First-principles data

Compound & Space group & System & Method & Result \\
\hline
Ta2NbC3 & P-3m1 & - & PET-OMat-S (machine-learned potential) & elastic constant C44 210.2 GPa; Poisson's ratio (Hill average) 0.260; longitudinal speed of sound in a polycrystal 6.681 km/s; transverse speed of sound in a polycrystal 3.804 km/s; elastic Debye temperature 561.0 K \\
zinc-blende ZnO & - & -1.5% equibiaxial strain in (111) & PET-OMat-S (machine-learned potential) & lowest optical phonon at the zone centre (negative if imaginary) 373.2 cm⁻¹ \\